{"formula": "ordered AlP0.2As0.6Sb0.2", "sg": "Imm2, no. 44", "xc": "GFN1-xTB (tight binding)", "lowest optical phonon at the zone centre (negative if imaginary) [cm⁻¹]": -27.06}
{"formula": "In3GaSe3S", "sg": "R3m", "case": "+1.2% shear strain between [11-20] and [0001]", "xc": "HSE06+D3(BJ)", "theoretical band gap [eV]": 1.29}
{"formula": "LiLuRhSb", "sg": "F-43m, no. 216", "xc": "r2SCAN+rVV10", "volume [Å³ per atom]": 17.3}
{"formula": "PtRhTa2", "sg": "Cmmm, no. 65", "xc": "r²SCAN", "bulk modulus [GPa]": 262}
{"formula": "ordered SnSe0.75Te0.25", "case": "two-dimensional structure, +2.25% biaxial strain in its plane", "xc": "DFT-LDA", "mean electron effective mass [electron masses]": 0.19}
{"formula": "ordered Hf0.75Ti0.25Fe2", "sg": "R3m, no. 160", "case": "+0.75% biaxial strain in the (10-10) plane", "xc": "r²SCAN", "remark": "doubtful", "net magnetic moment [μB per atom]": 1.21}
{"formula": "Hf2MnRh", "sg": "P4/mmm, no. 123", "xc": "r2SCAN-L", "theoretical band gap [eV]": 0.00}
{"formula": "Co3FeMn4", "sg": "P4/mmm, no. 123", "xc": "DFT-LDA", "net magnetic moment [μB per atom]": 1.82}
{"formula": "AlBiF6", "sg": "R-3, no. 148", "xc": "TASK", "remark": "doubtful", "hole mass (harmonic mean over directions) [m_e]": 8.027}
{"formula": "AlMo4N2Ru", "sg": "P-6m2, no. 187", "case": "-1% uniaxial strain along [11-20]", "xc": "GGA-PBEsol", "density of states within about 0.2 eV of the Fermi level [states/eV per atom]": 0.625, "energy relative to the unstrained cell [meV/atom]": 0.786, "uniaxial stress, positive in tension [GPa]": -2.386}
{"formula": "Hg3Se4Te2Zn3", "sg": "P3m1, no. 156", "case": "+2% biaxial strain in the (0001) plane", "xc": "SOGGA", "volume [Å³ per atom]": 27.7}
{"formula": "HgLi8", "sg": "I4/mmm, no. 139", "xc": "r²SCAN", "reflectance at 589 nm [%]": 88.13, "refractive index at 589 nm": 0.390, "extinction coefficient at 589 nm": 3.347, "refractive index at 193 nm": 0.583, "extinction coefficient at 193 nm": 0.835}
{"formula": "Au3InBi", "sg": "P3m1", "case": "+3% biaxial strain in the (0001) plane, other dimensions held", "xc": "r²SCAN", "theoretical band gap [eV]": 0.00}
{"formula": "Ga2GdLaNi4", "sg": "P-6m2, no. 187", "case": "at 12 GPa", "xc": "GGA-PBEsol", "volume [Å³ per atom]": 15.2}
{"formula": "AlFeMnW", "sg": "F-43m, no. 216", "xc": "WC", "density of states within about 0.2 eV of the Fermi level [states/eV per atom]": 0.262, "mean Fermi velocity [10⁵ m/s]": 2.197}
{"formula": "Pt2Si3", "sg": "P63/mmc, no. 194", "case": "+1% uniaxial strain along [11-20], other dimensions held", "xc": "GGA-PBEsol", "reflectance at 589 nm [%]": 49.13, "refractive index at 589 nm": 2.997, "extinction coefficient at 589 nm": 2.755, "refractive index at 193 nm": 2.091, "extinction coefficient at 193 nm": 2.079}
{"formula": "PtS", "sg": "P63mc", "xc": "GGA-PBEsol", "density of states within about 0.2 eV of the Fermi level [states/eV per atom]": 0.675, "mean Fermi velocity [10⁵ m/s]": 4.358, "energy relative to the P42/mmc structure [meV/atom]": 432.0}
{"formula": "B2Hf3", "sg": "P4/mbm, no. 127", "xc": "OFR2", "density of states within about 0.2 eV of the Fermi level [states/eV per atom]": 0.941}
{"formula": "BaLaFeO4", "sg": "I4mm", "xc": "MS-PBEl", "net magnetic moment [μB per atom]": 0.65}
{"formula": "alpha-CV2", "case": "-2% uniaxial strain along [100]", "xc": "r²SCAN", "longest distance from V to its first shell of neighbours [Å]": 2.036, "mean transverse strain [%]": 0.539}
{"formula": "Ga2O3", "sg": "Pnma, no. 62", "case": "+2.25% uniaxial strain along [100], other dimensions held", "measured": "unstrained Ga2O3 (β, C2/m): smallest direct gap 4.9 eV (ARPES)", "xc": "r2SCAN+D4", "theoretical smallest direct gap [eV]": 2.210}
{"formula": "ordered LiSrAs0.75P0.25", "sg": "Pm, no. 6", "xc": "HSE", "volume [Å³ per atom]": 22.7}
{"formula": "C14H9I", "sg": "Pnma, no. 62", "case": "at 3 GPa", "xc": "HSE06+D3(BJ)", "remark": "without LO-TO splitting", "highest zone-center phonon frequency [cm⁻¹]": 3254}
{"formula": "Co2Cu3Pt2", "sg": "C2/m, no. 12", "case": "+0.75% biaxial strain in the (001) plane", "xc": "EAM (force field)", "volume [Å³ per atom]": 12.2}
{"formula": "MgTe2Zr", "sg": "P63/mmc, no. 194", "xc": "r²SCAN", "volume [Å³ per atom]": 25.3}
{"formula": "Hf7O16Pb2", "sg": "R-3, no. 148", "xc": "HSE", "theoretical smallest direct gap [eV]": 4.926}
{"formula": "AsGeLu4Se2", "sg": "P2/m, no. 10", "xc": "HSE", "theoretical band gap [eV]": 0.00}
{"formula": "GdHgAsO", "sg": "P4/nmm", "xc": "MACE-MPA-0 (machine-learned potential)", "lowest optical phonon at the zone centre (negative if imaginary) [cm⁻¹]": 23.63}
{"formula": "In3N6Sc2Y", "sg": "P3m1, no. 156", "xc": "GGA-PBEsol", "lowest optical phonon at the zone centre (negative if imaginary) [cm⁻¹]": 67.37, "mean electronic relative permittivity": 9.524, "long-wavelength refractive index (mean over directions)": 3.086}
{"formula": "Al3NiY", "sg": "Pnma, no. 62", "case": "+1.5% uniaxial strain along [010], other dimensions held", "xc": "GGA-PBEsol", "density of states within about 0.4 eV of the Fermi level [states/eV per atom]": 0.452, "energy relative to the unstrained cell [meV/atom]": 2.212, "uniaxial stress, positive in tension [GPa]": 2.867}
{"formula": "Al12Hf", "sg": "Fm-3m, no. 225", "xc": "GGA-PBEsol", "reflectance at 589 nm [%]": 65.34, "refractive index at 589 nm": 3.207, "extinction coefficient at 589 nm": 4.395, "refractive index at 193 nm": 0.279, "extinction coefficient at 193 nm": 1.828}
{"formula": "BaN2Zr", "sg": "R-3m, no. 166", "case": "-0.8% biaxial strain in the (10-10) plane", "xc": "GGA-PBEsol", "remark": "doubtful: the average over energy may be far from the value at the Fermi level itself, and can even change the other way", "density of states within about 0.2 eV of the Fermi level [states/eV per atom]": 0.183}